DFT results

The recoil ejection of H from the surface of clean Si(100)-p(2×2) buckled-dimer surface after addition of 5.1 HCl per nm² (single trajectory, H bonded to 1 surface Si atom and 0.81 Å lower than the highest atom, given 3.906 eV of kinetic energy along the outward normal, 1.18 nm² supercell, T = 0 K) was studied in r²SCAN molecular dynamics, where its backward pull on the H atom 83.64 fs into the trajectory equals -0.02 eV/Å.